DFT results

A N<sub>i</sub> center in ordered InAs<sub>0.25</sub>P<sub>0.75</sub> (space group P-43m, cubic) (atomically ordered alloy) was studied in HSE06 (remark: a lower state may be missing; this method missed its lab check), where its maximum stable charge state equals 1 e and its lowest stable charge state q equals 0.00 e.
Within r2SCAN+rVV10, TiN(111) with 1 ML O on the next N sites, H on 1/3 of the O, and adsorbed SiH<sub>2</sub>I<sub>2</sub> (not dissociated, surface concentration 1.08E14 cm-2) (remark: an idealized termination) is found to have a Bader charge on the adsorbate (net, positive for electron loss) of 0.06 e and a work function change upon adsorption of 0.05 eV.
An O atom (bonded to 1 Ga and 3 Zn; 3.46 Å from the defect) at an O vacancy holding one H (charge +1; as H on metal; the missing O was bonded to 2 In and 1 Zn; nearest metals Zn at 2.1 Å, In at 2.1 Å, In at 2.1 Å, Ga at 3.0 Å and Zn at 3.5 Å) in amorphous InGaZnO4 (cooled at 3 K/ps) was studied in LAK on r2SCAN geometries (remark: such values missed their lab check; a learned potential made the glass), where its ¹⁷O QCC (C_Q) equals 3.54 MHz.
tetragonal P42/nmc HfO<sub>2</sub> with Y and Ta substituting 6.25% and 6.25% of the cations, respectively (coherent with the (001) plane of the polar phase at 0% biaxial strain, in its own most stable orientation, one SQS supercell (Hf<sub>28</sub>Y<sub>2</sub>Ta<sub>2</sub>O<sub>64</sub>)) was studied in r2SCAN+rVV10 (remark: the tetragonal cell is distorted, and is tetragonal only on average), where its volume per cation equals 33.44 Å³ and its average in-plane stress (positive = tensile, negative = compressive) equals -0.7 GPa.
Within B2GP-PLYP-D3(BJ)//ωB97X-D3(BJ), the gas-phase dissociative electron attachment e⁻ + RuMe → Ru⁻ + CH3 (remark: not checked against measurements; an atom's spin-orbit lowering may be too small) is found to have a thermochemical threshold E<sub>th</sub>(0 K) of 1.36 eV.
Within LAK ΔSCF on r2SCAN geometries, a Ga atom (with a share of the trapped electrons; neighbours O at 1.90, 1.91 and 1.96 Å; nearest metal Zn at 2.43 Å; 1.75 Å from the defect) at an O vacancy holding one H (charge -1; as H on metal; the missing O was bonded to 2 Ga and 1 Zn; nearest metals Zn at 1.2 Å, Ga at 1.8 Å, Ga at 2.2 Å, Zn at 3.1 Å and Zn at 3.6 Å) in amorphous In-Ga-Zn oxide (In:Ga:Zn = 1:3:2) (remark: not checked against measurements; a learned potential made the glass; metals trap two of the electrons, and in HSE06 such forms are almost never as stable as charge +1; includes a lasting rearrangement of the glass; without the cell's charged background, about 0.2 eV higher per unit of positive charge) is found to have a Ga 2p BE shift vs. mean Ga BE of the defect-free film of -0.45 eV.
an N,N'-dimethylacetamidinate adlayer on the (10-15) surface of ruthenium (1.35 nm² cell, Me-amd: N,N'-dimethylacetamidinate) was studied in optB88-vdW//rev-vdW-DF2 (remark: not checked against measurements), where its mean energy of formation per adspecies at a surface density of 0.7 nm⁻², relative to CH<sub>4</sub>(g), NH<sub>3</sub>(g) and H<sub>2</sub>(g) equals 1.81 eV, its mean energy of formation per adspecies at a surface density of 1.5 nm⁻², relative to CH<sub>4</sub>(g), NH<sub>3</sub>(g) and H<sub>2</sub>(g) equals 1.99 eV, its mean energy of formation per adspecies at a surface density of 2.2 nm⁻², relative to CH<sub>4</sub>(g), NH<sub>3</sub>(g) and H<sub>2</sub>(g) equals 2.18 eV, its mean energy of formation per adspecies at a surface density of 3.0 nm⁻², relative to CH<sub>4</sub>(g), NH<sub>3</sub>(g) and H<sub>2</sub>(g) equals 2.22 eV and its mean energy of formation per adspecies at a surface density of 3.7 nm⁻², relative to CH<sub>4</sub>(g), NH<sub>3</sub>(g) and H<sub>2</sub>(g) equals 2.53 eV.
Within r2SCAN+rVV10, wurtzite AlN co-doped with Ca (8.33% of cation sites) and Ge (8.33% of cation sites) (fully relaxed, single Al<sub>40</sub>Ca<sub>4</sub>Ge<sub>4</sub>N<sub>48</sub> SQS) (remark: not checked against measurements) is found to have an a of 3.157 Å and a cell parameter c of 5.060 Å.
the gas-phase reaction Pb(OH) → Pb + OH was studied in ωB97M(2)//PBE0-D3(BJ) (remark: not checked against measurements; spin-orbit coupling is treated only roughly), where its bond dissociation enthalpy, ΔH_298 equals 273.0 kJ/mol.
Within r2SCAN ΔSCF on r2SCAN+rVV10 geometries, a Zr atom (bonded to 4 Cl, and to 2 N of the surface) of intact adsorbed ZrCl4 on pristine AlN(10-10) (at a coverage of 1.08/nm²) (remark: not checked against measurements; less sure for a transition metal in a compound) is found to have an initial-state Zr 3d5/2 chemical shift referenced to Zr bonded to 4 Cl atoms in the free ZrCl<sub>4</sub> molecule of -0.34 eV.
the dissociation of adsorbed CH<sub>3</sub>C(O)O into adsorbed CH<sub>2</sub>C(O)O and H on Mo(110) was studied in r2SCAN+rVV10//rev-vdW-DF2 (remark: not checked against measurements), where its reaction energy relative to isolated adsorbed species, without coadsorbate interactions equals -0.31 eV.
the aqueous equilibrium [Co(H2O)6]³⁺ + C2H6O7P2²⁻ ⇌ [Co(C2H6O7P2)(H2O)4]⁺ + 2 H2O (ligand, in any protonation state: 1-hydroxyethane-1,1-diphosphonate) was studied in PBE0-D3(BJ)/SMD//B3LYP-D4 with no outer waters (remark: the same calculation in ωB97M-V/SMD missed its lab check; the method's mean absolute error on like measurements is 8.8 log units), where its base-10 logarithm of the binding constant K at 25 °C equals 29.1.
Within B2GP-PLYP-D3(BJ)//ωB97X-D3(BJ), the gas-phase dissociative ionization e⁻ + Cu(C2H4) → Cu + C2H4⁺ + 2 e⁻ (remark: not checked against measurements) is found to have a thermochemical threshold E<sub>th</sub>(0 K) of 10.50 eV.
orthorhombic Pca2_1 Hf<sub>0.5</sub>Zr<sub>0.5</sub>O<sub>2</sub> with Al and Ge on 6.25% and 3.12% of the cation sites and compensating V_O on 1.56% of the O sites (stress-free, one Zr<sub>15</sub>Hf<sub>14</sub>Al<sub>2</sub>GeO<sub>63</sub> SQS, homogeneous ferroelectric reversal, oxygen shifting across the cation planes via the Pbcm phase) was studied in r2SCAN+rVV10 (remark: not checked against measurements), where its ferroelectric switching barrier equals 163.1 meV per formula unit, its energy of the polarization-reversed state with respect to the starting state, for a fixed dopant arrangement equals 14.0 meV per formula unit and its ½ΔP on switching, c-axis component equals 79.3 μC cm⁻².
Within a collision-limit estimate on ωB97M-V//PBE0-D3(BJ), the gas-phase reaction MgCp(NMe2) → MgCp + NMe2 (remark: not checked against measurements) is found to have an upper limit of log10 k∞ (k∞ in s⁻¹) at 200 °C of -12.7, an upper limit of log10 k∞ (k∞ in s⁻¹) at 300 °C of -7.1 and an upper limit of log10 k∞ (k∞ in s⁻¹) at 400 °C of -3.2.
An O atom (bonded to 2 In and 2 Zn; 3.41 Å from the defect) at an O vacancy (charge +2; the missing O was bonded to 1 In and 3 Zn; nearest metals Zn at 2.0 Å, Zn at 2.0 Å, Zn at 2.3 Å, In at 2.7 Å and In at 3.3 Å) in amorphous In-Zn oxide (In:Zn = 2:1) was studied in r2SCAN (remark: such values missed their lab check; a learned potential made the glass), where its ¹⁷O QCC (C_Q) equals -0.85 MHz and its quadrupolar asymmetry equals 0.24.
Co<sub>2</sub>(CO)<sub>8</sub> adsorbate on a hydroxylated α-Al<sub>2</sub>O<sub>3</sub>(0001) surface with a bridging OH coverage of 15.3 per nm² (not dissociated, surface concentration 0.73E14 cm-2) was studied in r2SCAN+rVV10, where its Bader charge on the adsorbate (net, positive for electron loss) equals -0.01 e and its vacuum-level change caused by the adsorbate equals -0.16 eV.
a perovskite cell of 8 SrTiO<sub>3</sub> units with 4 of its strontium atoms replaced by calcium (one quasi-random cell, (001) film at -2% biaxial strain, space group P42mc) was studied in LDA (remark: not checked against measurements; the perovskite cell's tilts and polarity may come from its cation order; for one orientation of the dopants), where its energy of the strained cell relative to the stress-free cell equals 53.6 meV per formula unit.
Within PBEsol on r2SCAN+rVV10 geometries, La in place of Zr paired with a vacancy of O at the 180° domain wall on (010) in polar orthorhombic (Pca21) ZrO2 (with the tetragonal pattern reversed and the polar layers in register, which is locally Pbca, charge +1, defect at (0, 0, 0) and (0.25, -0.25, 0.25) of the non-polar parent's cell, 3-fold O site, one defect per 54 Å² of wall, wall moving with oxygen crossing the cation plane) (remark: not checked against measurements) is found to have an energy barrier for moving the defect-free domain wall over the same wall area of 0.650 eV.
An O atom (bonded to 3 In; 2.37 Å from the defect) at interstitial H (charge +1; as a hydroxyl; nearest metals In at 2.5 Å, In at 2.8 Å, In at 2.9 Å, In at 3.1 Å and In at 3.1 Å) in a-InGaZnO (In:Ga:Zn = 3:1:1) was studied in HSE06 on r2SCAN geometries (remark: such values missed their lab check; a learned potential made the glass), where its ¹⁷O QCC (C_Q) equals 6.34 MHz.
The O atom (of those within 4 Å) whose 1s level changes most at an O vacancy holding one H (charge +1) in a-InGaZnO (In:Ga:Zn = 3:2:1) was studied in LAK ΔSCF on r2SCAN geometries (remark: not checked against measurements; a learned potential made the glass; some sites include a lasting rearrangement of the glass), where its O 1s binding energy shift scatter (1σ, 6 sites) equals 0.65 eV.
CH<sub>2</sub>OH* → HCHO* + H* on the Si-terminated TaSi<sub>2</sub>(10-12) surface was studied in harmonic transition-state theory on rev-vdW-DF2 (remark: this method missed its lab check on barriers; the surface itself rearranges), where its log10 of the reverse rate constant in s⁻¹ at 300 °C, per site at unit coverages equals 1.8.
Within LAK on r2SCAN geometries, an In atom (bonded to 7 O at 2.19 to 2.37 Å) in amorphous In-Ga-O with In:Ga = 1:1 (pristine, quenched model 4) (remark: such values missed their lab check, which had only other elements; a learned potential made the glass) is found to have a C_Q(¹¹⁵In) of 107 MHz.
free-standing wz-ZnO(0001) (bulk space group P6_3mc, thickness of 2 cation layers) ((2×2) cell, F⁻(ads) on the + face, H⁺(ads) on the − face, 2 of each per 36 Å²) was studied in r2SCAN+rVV10 (remark: not checked against measurements), where its avg. cation Bader charge, cation layer no. 1 from positive polar face equals 1.32 e and its avg. cation Bader charge, cation layer no. 2 from positive polar face equals 1.26 e.